Calculated properties

amorphous InGaZnO4, Ga atom (bonded to 4 O at 1.83 to 1.90 Å), defect-free, quenched sample 4 by r²SCAN (remark: such values missed their lab check; a learned potential made the glass; the sign means little, as η is near 1) -> nuclear quadrupole coupling constant C_Q of ⁷¹Ga -14.7 MHz, quadrupole asymmetry parameter η 0.99